Simulation summary

wurtzite ZnO in P6_3mc, no. 186, chromium-on-zinc substitution (Cr_Zn), charge +1, spin 3/2, about Cs symmetry, nucleus: Zn with 4 O at 1.95 to 1.99 Å, 3.32 Å from the atom with the most spin, mean of 2 alike
functional: PBEsol on HSE06 geometries
remark: the isotropic part lacks core polarization
isotropic ⁶⁷Zn hyperfine coupling a: 7.62 MHz
axial ⁶⁷Zn hyperfine coupling b (A∥ = a + 2b): 0.21 MHz

wurtzite GaN, magnesium–zinc complex (Mg_Ga–Zn_Ga), charge 0, spin 1, about Cs symmetry, nucleus: Zn with 4 N at 1.97 to 2.08 Å, part of the defect, 2.08 Å from the atom with the most spin
functional: PBEsol on HSE06 geometries
remark: probably depends on the cell's size; not a gapped ground state in this method; the isotropic part lacks core polarization
isotropic ⁶⁷Zn hyperfine coupling a: -13.4 MHz
axial ⁶⁷Zn hyperfine coupling b (A∥ = a + 2b): 1.23 MHz

alpha-Al2O3 in R-3c, Hf on Al's site next to Zn on Al's site, charge +1, spin 1/2, about C1 symmetry, nucleus: Zn with 6 O at 1.91 to 2.19 Å, part of the defect, 1.95 Å from the atom with the most spin
functional: DD-PBE0 on HSE06 geometries
remark: HSE06, which gave the structure, may spread the hole too far; the isotropic part lacks core polarization
isotropic ⁶⁷Zn hyperfine coupling a: -76.2 MHz
axial ⁶⁷Zn hyperfine coupling b (A∥ = a + 2b): 15.6 MHz

monoclinic indium gallium zinc oxide InGaZnO4 in P2/m, no. 10, osmium-on-gallium substitution (Os_Ga), Ga and Zn ordered in rows, charge 0, spin 3/2, about Cs symmetry, nucleus: Zn with 4 O at 1.96 to 2.01 Å, 3.54 Å from the atom with the most spin, mean of 2 alike
functional: DD-PBE0 on HSE06 geometries
remark: the isotropic part lacks core polarization
isotropic ⁶⁷Zn hyperfine coupling a: 3.51 MHz
axial ⁶⁷Zn hyperfine coupling b (A∥ = a + 2b): 0.25 MHz